{"formula": "aqueous [MoO2(C2HO4)2(H2O)] complex", "case": "octahedral, singlet, ligand bound by 3 carboxyl O, protonated at carboxyl O ×2; ligand, in any protonation state: oxalate", "xc": "B3LYP-D4/C-PCM with 12 explicit outer waters", "average Mo–O(carboxyl) bond length [Å]": 2.099, "average Mo=O bond length [Å]": 1.699, "mean Mo–O(H2O) bond length [Å]": 2.175, "total number of HBs donated to the outer solvating waters": 4, "number of hydrogen bonds accepted from outer-sphere water molecules": 7}